Simulation summary

CuBa2LiP2 [P-6m2, No. 187], (11-20)-oriented surface, thickness t = 4.3 Å
functional: r2SCAN+D3(BJ)
surface energy γ: 0.7 J/m²

CoV10 [C2/m, No. 12], (110)-oriented surface, thickness t = 7.7 Å
functional: PBEsol
surface energy γ: 3.1 J/m²

HCoO2 [R-3m], (11-20) surface, 11.4 Å film
functional: HSE06
remark: doubtful: it includes the strain energy of another functional's geometry
surface energy γ: 1.5 J/m²

InCaF6 [Fm-3m, No. 225], (001)-oriented surface, thickness t = 4.3 Å
functional: HSE06
remark: doubtful: it includes the strain energy of another functional's geometry
surface energy γ: 0.3 J/m²

YScAu2Ge2 [P3m1], (11-20) surface, 8.7 Å film
functional: r2SCAN
surface energy γ: 1.3 J/m²

HfPd8Al2 [Immm], (001) surface, 18.2 Å film
functional: PET-MAD-S 1.6 (machine-learned potential)
surface energy γ: 1.6 J/m²

PtRhW [I4mm, No. 107], (110)-oriented surface, thickness t = 5.8 Å
functional: LDA
remark: doubtful: it includes the strain energy of another functional's geometry
surface energy γ: 3.4 J/m²

Ru2Cr [Pnma, No. 62], (010)-oriented surface, thickness t = 4.0 Å
functional: r2SCAN
remark: doubtful
surface energy γ: 2.3 J/m²